{"compound": "cubic Rh3LaC", "space_group": "No. 221", "method": "r²SCAN", "electrons per atom (filled shells, La 5d)": 2.1, "band centre from the Fermi level (filled shells, La 5d) [eV]": -3.37, "electrons per atom (filled shells, La 4f)": 0.3, "band centre from the Fermi level (filled shells, La 4f) [eV]": -2.58, "electrons per atom (filled shells, Rh 4d)": 8.1, "band centre from the Fermi level (filled shells, Rh 4d) [eV]": -2.86}
{"compound": "cubic PtFe4Cr", "space_group": "No. 216", "method": "r²SCAN", "electrons per atom (filled shells, Cr 3d)": 4.9, "band centre from the Fermi level (filled shells, Cr 3d) [eV]": -2.41, "electrons per atom (filled shells, Fe 3d)": 6.7, "band centre from the Fermi level (filled shells, Fe 3d) [eV]": -2.75, "electrons per atom (filled shells, Pt 5d)": 9.0, "band centre from the Fermi level (filled shells, Pt 5d) [eV]": -3.75}
{"compound": "orthorhombic CdK2RbF5", "space_group": "No. 71", "method": "r²SCAN", "electrons per atom (filled shells, Rb 4p)": 6.0, "band centre from the valence band top (filled shells, Rb 4p) [eV]": -8.39, "electrons per atom (filled shells, K 3p)": 6.0, "band centre from the valence band top (filled shells, K 3p) [eV]": -10.55, "electrons per atom (filled shells, Cd 4d)": 9.9, "band centre from the valence band top (filled shells, Cd 4d) [eV]": -4.97}
{"compound": "orthorhombic Sn2Pr", "space_group": "No. 65", "method": "r²SCAN", "electrons per atom (filled shells, Pr 5d)": 2.4, "band centre from the Fermi level (filled shells, Pr 5d) [eV]": -2.04, "electrons per atom (filled shells, Sn 5s)": 1.4, "band centre from the Fermi level (filled shells, Sn 5s) [eV]": -7.06, "electrons per atom (filled shells, Sn 5p)": 2.6, "band centre from the Fermi level (filled shells, Sn 5p) [eV]": -2.17}
{"compound": "orthorhombic AmCoCu2Ba2O7", "space_group": "No. 25", "method": "r2SCAN+U", "electrons per atom (filled shells, Am 6d)": 1.3, "band centre from the Fermi level (filled shells, Am 6d) [eV]": -4.51, "electrons per atom (filled shells, Am 5f)": 6.1, "band centre from the Fermi level (filled shells, Am 5f) [eV]": -1.12, "electrons per atom (filled shells, O 2p)": 5.1, "band centre from the Fermi level (filled shells, O 2p) [eV]": -3.29}
{"compound": "zinc-blende AlAs", "space_group": "F-43m", "method": "r²SCAN", "electrons per atom (filled shells, Al 3p)": 1.7, "electrons per atom (filled shells, As 4s)": 1.4, "band centre from the valence band top (filled shells, As 4s) [eV]": -10.69, "electrons per atom (filled shells, As 4p)": 3.9, "band centre from the valence band top (filled shells, As 4p) [eV]": -2.50}
{"compound": "hexagonal CuYCaAs2", "space_group": "No. 186", "method": "r²SCAN", "electrons per atom (filled shells, Y 4d)": 2.0, "electrons per atom (filled shells, Cu 3d)": 9.8, "band centre from the Fermi level (filled shells, Cu 3d) [eV]": -3.52, "electrons per atom (filled shells, As 4s)": 1.6, "band centre from the Fermi level (filled shells, As 4s) [eV]": -11.03, "electrons per atom (filled shells, As 4p)": 4.4}
{"compound": "monoclinic WCuCa2O6", "space_group": "No. 14", "method": "r2SCAN+U", "electrons per atom (filled shells, Cu 3d)": 9.2, "band centre from the valence band top (filled shells, Cu 3d) [eV]": -3.50, "electrons per atom (filled shells, W 5d)": 3.0, "band centre from the valence band top (filled shells, W 5d) [eV]": -4.54, "electrons per atom (filled shells, O 2p)": 5.1, "band centre from the valence band top (filled shells, O 2p) [eV]": -2.58}